Computed values

DFT-HSE06 gives cubic ordered W$_{0.5}$Mo$_{0.5}$(111) surface in Fd$\bar{3}$m (10.9 Å thick layer) a computed band gap E$_{g}$ of 0.00 eV.

DFT-HSE06 gives tetragonal ordered Ta$_{3}$W$_{0.5}$Mo$_{0.5}$(100) surface in I4/mmm (11.4 Å thick layer) an electron work function of 4.88 eV.